Calculated properties

[r2SCAN ΔSCF on r2SCAN+rVV10 geometries] (101)-oriented α-cristobalite SiO2 with a single-silanol surface concentration of 4.9 × 10¹⁴ cm⁻², N atom (in H5N2Si; bonded to H, N and Si) of the adsorbed product of the step O-SiH3* + N2H4 → O-SiH2(NHNH2)* + H2 (earlier: SiH3(NiPr2) binds at O-H and loses NiPr2 as HNiPr2), adsorbate coverage of 0.61 per nm² (remark: not checked against measurements; the product may have lower forms): BE(N 1s) − BE(N 1s, N bonded to 2 H and N in N2H4 gas) = -0.63 eV, initial-state contribution to the N 1s core-level shift relative to N bonded to 2 H and N in gas-phase N2H4 = 0.80 eV, N 1s BE shift due to final-state effects (ref. N bound to 2 H and N in N2H4 vapour) = -1.43 eV